Calculated properties

amorphous In-Ga oxide (In:Ga = 1:1), O atom (bonded to 1 In and 2 Ga; to 2 In and 2 Ga without the defect; 3.95 Å from the defect) at interstitial H (charge +1; as a hydroxyl; nearest metals Ga at 2.3 Å, Ga at 2.3 Å, Ga at 2.5 Å, Ga at 2.9 Å and In at 3.2 Å) by r2SCAN (remark: not checked against measurements; a learned potential made the glass; without the cell's charged background, about 0.2 eV higher per unit of positive charge; with the core hole its sign may differ) -> initial-state O 1s core-level binding energy shift relative to the O average in the defect-free film 0.80 eV, change in the atom's initial-state O 1s binding energy on introducing the defect 0.33 eV